DFT results

double perovskite Sr2CrTaO6, spins alternating (111) planes
functional: r2SCAN meta-GGA
volume: 12.3 Å³ per atom

Zn4Ga2N in I41/amd, on the lattice of Mg4Ga2N
functional: r2SCAN meta-GGA
mean distance to the nearest neighbour: 2.343 Å
mean distance from the Zn site to its first shell of neighbours: 2.179 Å

CrPt4AuP in P4/mmm, on the lattice of CrPt4CoP
functional: DFT (PBEsol)
net moment: 0.53 μB per atom

Mg2OS in I-42d
functional: HSE06 hybrid DFT
calculated band gap: 3.74 eV

Ga3AlP3As in Pmm2
functional: DFT (PBEsol)
calculated smallest direct gap: 1.411 eV

Mg2Ti3GaO8 in R-3m
functional: optPBE-vdW
density of states within about 0.4 eV of the Fermi level: 0.460 states/eV per atom
spin polarisation near the Fermi level: 43.86 %
largest spin moment on one atom: 0.740 μB

Tl2MgCl2I2 in I4/mmm, at 1.5 GPa
functional: r2SCAN meta-GGA
shear modulus (Hill average): 13.51 GPa
Young's modulus (Hill average): 35.55 GPa
elastic constant C11: 57.44 GPa
elastic constant C12: 26.31 GPa
elastic constant C13: 17.17 GPa

Mg2HgZnTe4 in Pm
functional: DFT-LDA
calculated band gap: 0.55 eV